DFT results

Task: estimate the r2SCAN meta-GGA result for a free-standing 1.11 nm thick (0001) film of MoP (P-6m2) (7 atomic layers, both faces Mo-terminated, with 5.5 O atoms/nm² adsorbed in an ordered layer on the top face, 300 K, current along [11-20]) (remark: not checked against measurements).
Answer: Sharvin conductance per width GSh/W at a Fermi-level offset of -0.2 eV 8.93 G₀/nm, Sharvin conductance per width GSh/W at a Fermi-level offset of -0.1 eV 7.83 G₀/nm, Sharvin conductance per width GSh/W at a Fermi-level offset of +0.1 eV 5.80 G₀/nm and Sharvin conductance per width GSh/W at a Fermi-level offset of +0.2 eV 5.70 G₀/nm

Task: estimate the r2SCAN meta-GGA result for a free-standing 0.44 nm thick (111) film of Ir (Fm-3m) (2 atomic layers, 300 K, current along [10-1]) (remark: not checked against measurements).
Answer: Sharvin conductance per width GSh/W at a Fermi-level offset of -0.2 eV 12.7 G₀/nm, Sharvin conductance per width GSh/W at a Fermi-level offset of -0.1 eV 12.1 G₀/nm, Sharvin conductance per width GSh/W at a Fermi-level offset of +0.1 eV 12.7 G₀/nm and Sharvin conductance per width GSh/W at a Fermi-level offset of +0.2 eV 11.8 G₀/nm

Task: estimate the r2SCAN meta-GGA result for a freestanding (100) thin film (t = 2.37 nm) of cubic molybdenum (No. 229) (15-monolayer film, J ∥ [001], 300 K) (remark: not checked against measurements).
Answer: Sharvin conductance per width GSh/W at a Fermi-level offset of -0.2 eV 22.6 G₀/nm, Sharvin conductance per width GSh/W at a Fermi-level offset of -0.1 eV 22.4 G₀/nm, Sharvin conductance per width GSh/W at a Fermi-level offset of +0.1 eV 25.1 G₀/nm and Sharvin conductance per width GSh/W at a Fermi-level offset of +0.2 eV 28.2 G₀/nm

Task: estimate the PBEsol + non-self-consistent spin-orbit coupling on rescaled r2SCAN geometries result for a freestanding (100) thin film (t = 1.71 nm) of cubic rhodium metal (No. 225) (9-monolayer film, J ∥ [011], 300 K) (remark: not checked against measurements).
Answer: Sharvin conductance per width GSh/W at a Fermi-level offset of -0.2 eV 37.2 G₀/nm, Sharvin conductance per width GSh/W at a Fermi-level offset of -0.1 eV 35.6 G₀/nm, Sharvin conductance per width GSh/W at a Fermi-level offset of +0.1 eV 38.7 G₀/nm and Sharvin conductance per width GSh/W at a Fermi-level offset of +0.2 eV 38.6 G₀/nm

Q: What does PBEsol + non-self-consistent spin-orbit coupling on rescaled r2SCAN geometries give for a free-standing 0.64 nm thick (110) film of IrAl (Pm-3m) (3 atomic layers, with 7.9 Cl atoms/nm² adsorbed in an ordered layer on the top face, 300 K, current along [1-10]) (remark: not checked against measurements; the adsorbed atoms are so close that they probably repel and overlap)?
A: The ballistic conductance per unit width G/W is 3.27 G₀/nm, the ballistic conductance per unit area is 0.400 ×10¹⁵ S/m², the area-normalized ballistic conductance relative to bulk is 1.30, the (σ/τ)/(σ/τ)_bulk at equal constant τ is 0.667 and the fraction of the adsorbate-free film's ballistic conductance along the same lattice direction is 0.639.

Task: estimate the PBEsol on rescaled r2SCAN geometries result for a free-standing 1.87 nm thick (110) film of Ta (Im-3m) (8 atomic layers, 300 K, current along [1-1-1]) (remark: not checked against measurements).
Answer: ballistic conductance per unit width G/W 33.3 G₀/nm, ballistic conductance per unit area 1.39 ×10¹⁵ S/m², area-normalized ballistic conductance relative to bulk 0.771 and (σ/τ)/(σ/τ)_bulk at equal constant τ 0.612

Q: What does r2SCAN meta-GGA give for a free-standing 0.71 nm thick (100) film of CoSi2 (Fm-3m) (5 atomic layers, both faces Si-terminated, with 7.1 O atoms/nm² adsorbed in an ordered layer on the top face, 300 K, current along [001]) (remark: not checked against measurements)?
A: The ballistic conductance per unit width G/W is 5.84 G₀/nm, the ballistic conductance per unit area is 0.639 ×10¹⁵ S/m², the area-normalized ballistic conductance relative to bulk is 0.806, the (σ/τ)/(σ/τ)_bulk at equal constant τ is 0.499 and the fraction of the adsorbate-free film's ballistic conductance along the same lattice direction is 0.726.

Task: estimate the RPBE on rescaled PBEsol geometries result for a freestanding (100) thin film (t = 0.42 nm) of cubic cobalt aluminide (No. 221) (3 atomic layers thick, Al-terminated top and bottom, current in the [011] direction at 300 K) (remark: not checked against measurements).
Answer: ballistic conductance per unit width G/W 5.12 G₀/nm, ballistic conductance per unit area 0.920 ×10¹⁵ S/m², area-normalized ballistic conductance relative to bulk 2.20, (σ/τ)/(σ/τ)_bulk at equal constant τ 2.34 and relative contribution of the majority spin channel to the total ballistic conductance 69 %

Q: What does RPBE on rescaled r2SCAN geometries give for a freestanding (111) thin film (t = 1.24 nm) of cubic copper (No. 225) (6-monolayer film, J ∥ [10-1], 300 K) (remark: not checked against measurements)?
A: The Sharvin conductance per width GSh/W at a Fermi-level offset of -0.2 eV is 18.2 G₀/nm, the Sharvin conductance per width GSh/W at a Fermi-level offset of -0.1 eV is 18.4 G₀/nm, the Sharvin conductance per width GSh/W at a Fermi-level offset of +0.1 eV is 19.1 G₀/nm and the Sharvin conductance per width GSh/W at a Fermi-level offset of +0.2 eV is 19.5 G₀/nm.

Q: What does PBEsol on rescaled r2SCAN geometries give for a freestanding (100) thin film (t = 0.61 nm) of cubic scandium trialuminide (No. 221) (thickness 3 atomic layers, two Al-terminated surfaces, plus an ordered top-side N adlayer, areal density 6 at./nm², T = 300 K, I ∥ [010]) (remark: not checked against measurements)?
A: The ballistic conductance per unit width G/W is 2.86 G₀/nm, the ballistic conductance per unit area is 0.363 ×10¹⁵ S/m², the area-normalized ballistic conductance relative to bulk is 0.621, the (σ/τ)/(σ/τ)_bulk at equal constant τ is 0.360 and the fraction of the adsorbate-free film's ballistic conductance along the same lattice direction is 0.505.

Task: estimate the PBEsol on rescaled r2SCAN geometries result for a free-standing 0.84 nm thick (001) film of NiSi (Pnma) (12 atomic layers, both faces Si-terminated and cut 0.59 Å above the next Ni layer, with 5.9 F atoms/nm² adsorbed in an ordered layer on the top face, 300 K, current along [100]) (remark: not checked against measurements).
Answer: ballistic conductance per unit width G/W 4.45 G₀/nm, ballistic conductance per unit area 0.414 ×10¹⁵ S/m², area-normalized ballistic conductance relative to bulk 0.632 and (σ/τ)/(σ/τ)_bulk at equal constant τ 0.300

Q: What does PBEsol on rescaled r2SCAN geometries give for a freestanding (10-10) thin film (t = 0.7 nm) of hexagonal ruthenium (No. 194) (6 atomic layers thick, both surfaces Ru-terminated and cut 0.78 Å above the subsurface layer, ordered O overlayer of 8.7 atoms nm⁻² on top, T = 300 K, current in the [0001] direction) (remark: not checked against measurements; functionals differ widely on its moments)?
A: The Sharvin conductance per width GSh/W at a Fermi-level offset of -0.2 eV is 5.69 G₀/nm, the Sharvin conductance per width GSh/W at a Fermi-level offset of -0.1 eV is 5.58 G₀/nm, the Sharvin conductance per width GSh/W at a Fermi-level offset of +0.1 eV is 7.11 G₀/nm and the Sharvin conductance per width GSh/W at a Fermi-level offset of +0.2 eV is 6.57 G₀/nm.

Task: estimate the RPBE on rescaled r2SCAN geometries result for a freestanding (110) thin film (t = 0.42 nm) of cubic ruthenium aluminide (No. 221) (2-monolayer film, J ∥ [1-10], 300 K) (remark: not checked against measurements).
Answer: Sharvin conductance per width GSh/W at a Fermi-level offset of -0.2 eV 5.65 G₀/nm, Sharvin conductance per width GSh/W at a Fermi-level offset of -0.1 eV 6.19 G₀/nm, Sharvin conductance per width GSh/W at a Fermi-level offset of +0.1 eV 4.89 G₀/nm and Sharvin conductance per width GSh/W at a Fermi-level offset of +0.2 eV 4.42 G₀/nm